First-principles data

r²SCAN+rVV10//rev-vdW-DF2 run on reaction between surface-bound Al(CH3) and H that leaves Al and CH4 adsorbed on the (100) plane of rhodium (remark: the same calculation in rev-vdW-DF2 missed its lab check) finished: Ea relative to separately adsorbed reactants = 1.48 eV
r²SCAN+rVV10//rev-vdW-DF2 run on conversion of surface-bound cyclo[C(CHO)CHCHCHCH] to cyclo[C(CO)CHCHCHCH] by O adatoms, with OH* as co-product, on Ir(100) (remark: the same calculation in rev-vdW-DF2 missed its lab check) finished: Ea relative to separately adsorbed reactants = 0.75 eV